compound & space group & system & functional & remark & calculated band gap [eV] \\
\hline
Sr2AlGeAs & P21/m & - & r2SCAN+D3(BJ) & - & 0.37 \\
Cd2Hg2ZnSe5 & I-4m2 & (100) surface, 4.2 Å film & HSE & - & 2.19 \\
MoS$_3$Se$_3$SnW & Cm & - & HSE06+D3(BJ) & - & 0.55 \\
V2Sn3Se10 & C2/m & - & r²SCAN & - & 0.00 \\
Ni$_4$Rh & I4/mmm & (110) slab, 7.2 Å film & HSE12s & - & 0.00 \\
In$_6$LaRh$_4$ & I$\bar{4}$2m & - & HSE & - & 0.00 \\
LiPbRhTi & F$\bar{4}$3m & - & PBEsol+SOC & - & 0.98 \\
B$_2$PbSe$_4$ & I422 & - & GW (G0W0@r2SCAN) & - & 2.26 \\
Se$_4$V$_5$ & I4/m & (110) slab, 13.0 Å film & HSE & - & 0.00 \\
TiRuRhZn & - & (110) film, about 8 Å thick & optB86b-vdW & - & 0.00 \\
RbFeMo2O8 & P-3 & (10-10) surface, 14.8 Å film & HSE & not the ground state & 2.43 \\
CoMg$_4$ & C2/c & (001) slab, 11.7 Å film & HSE & - & 0.00 \\
Sr3InAlSi2 & Imm2 & (010) surface, 11.9 Å film & HSE12s & - & 0.00 \\
Ag$_3$As$_2$Rb$_3$ & R$\bar{3}$m & - & r²SCAN & - & 1.63 \\
Pd$_7$Sc$_3$ & C2/m & - & HSE & - & 0.00 \\
Cu$_4$LaS$_4$Te$_4$Y$_3$ & P1 & - & HSE & - & 1.16 \\
Rb$_2$S$_4$ScY & - & (11-20) film, about 8 Å thick, with Na for the outermost Rb & HSE12 & - & 3.82 \\
Ca$_2$IrZn$_6$ & P$\bar{3}$m1 & (10$\bar{1}$0) slab, 9.6 Å film & DFT-LDA & - & 0.00 \\
HgLi$_2$Se$_4$Si & I$\bar{4}$2m & (100) slab, 5.7 Å film & HSE12 & - & 2.43 \\
AuBi$_2$F$_{12}$ & P$\bar{1}$ & sheet, 1 layer & HISS+SOC & - & 0.00 \\
Al$_5$AuNi$_2$ & P2 & - & GGA-PBEsol & - & 0.00 \\
Al$_4$Ir$_3$Rh & I4/mmm & (100) slab, 10.6 Å film & optB88-vdW & - & 0.00 \\
La$_2$MgN$_2$ & I4/mmm & (101) slab, 10.8 Å film & HSE & - & 0.00 \\
CoFe$_2$ & P$\bar{3}$m1 & (10$\bar{1}$0) slab, 10.3 Å film & r²SCAN & - & 0.00 \\